Calculated properties

We ran r2SCAN+rVV10 on defect chalcopyrite cadmium gallium telluride and found that its reaction energy for loss of solid Te is 0.40 eV per Te atom and its first-step mass loss due to Te release is 16.7 %. We ran r2SCAN+rVV10 on Sc2GeTe4 [C2/m, No. 12] (remark: the crystal is unstable) and found that its reaction energy for loss of solid Te is -0.23 eV per Te atom. When NaAsTe2 [C2/c, No. 15] is calculated with r2SCAN+rVV10 (remark: the crystal is unstable), the reaction energy for loss of solid Te is 0.03 eV per Te atom. When Bi2MgTe4 [R-3m] is calculated with r2SCAN+rVV10 (remark: the crystal is unstable), the reaction energy for loss of solid Te is 0.38 eV per Te atom.